- Al(CH3O)2Cl + CH3OH → Al(CH3O)3 + HCl (gas-phase protonolysis): ωB97X-D3(BJ) newly formed Al–O bond distance in product 1 1.68 Å, Al–O Mayer bond order in the first product (new bond) 1.18, first product's Hirshfeld charge on aluminum 0.71 e, H-Cl distance (new bond, second product) 1.28 Å, Mayer bond order of the new H-Cl bond in the second product 0.99
- the gas-phase protolysis AlF3 + CH3CH2OH → Al(CH3CH2O)F2 + HF: ωB97X-D3(BJ) newly formed Al–O bond distance in product 1 1.67 Å, Al–O Mayer bond order in the first product (new bond) 1.24, first product's Hirshfeld charge on aluminum 0.79 e, H-F distance (new bond, second product) 0.93 Å, Mayer bond order of the new H-F bond in the second product 0.97